First-principles data

[RPBE] ZrWMo2N4 (P2/m), -1.5% uniaxial strain along [010]: density of electronic states g(E) within roughly 0.2 eV on either side of the Fermi level = 0.456 states/eV per atom
[PW91] Sn5Si3 (P3m1, no. 156), -0.75% biaxial strain parallel to (0001): mean atomic volume = 30.1 Å3/atom
[PET-OMAD-S (machine-learned potential)] TiSrB4C4 (P4/m, no. 83): C44 = 50.77 GPa, Poisson's ratio from the Hill-averaged bulk and shear moduli = 0.250, longitudinal sound velocity vl (polycrystalline) = 8.751 km s⁻¹, polycrystalline shear wave velocity = 5.052 km s⁻¹, Debye temperature from elastic constants = 784.5 K
[MS2] In3I2Br (P-6m2, no. 187): theoretical bandgap energy = 0.84 eV